1. monoclinic HfO2 (space group P21/c), interstitial H next to interstitial N, net spin 1 μB at charge +1 and 0 μB at charge 0, in a metastable form at charge 0: r²SCAN (remark: one charge is never the lowest (negative U); such values missed their lab check) relaxation energy (charge +1, from the geometry of charge 0) 1.23 eV, Huang Rhys factor (charge +1, from the geometry of charge 0) 32, effective phonon energy (charge +1, along the +1/0 configuration coordinate) 33 meV, relaxation energy (charge 0, from the geometry of charge +1) 1.41 eV, Huang Rhys factor (charge 0, from the geometry of charge +1) 36, effective phonon energy (charge 0, along the +1/0 configuration coordinate) 35 meV